CdCl2 (R-3m), nanosheet, N = 2 layers
functional: PBE0@PBE
electron affinity χ: 3.54 eV

BiNaS2, (11-20) thin film, approximately 8 Å thick, {110} in cubic notation, with antimony replacing the outermost bismuth
functional: DFT (PBEsol)
electron affinity χ: 3.14 eV

InGaAlSb3 (Imm2), (100) surface, 11.1 Å film
functional: HSE06 hybrid DFT
electron affinity χ: 3.86 eV

AlGaO3 (R-3), (0001) slab, slab thickness = 13.3 Å
functional: DFT (PBEsol)
electron affinity χ: 2.90 eV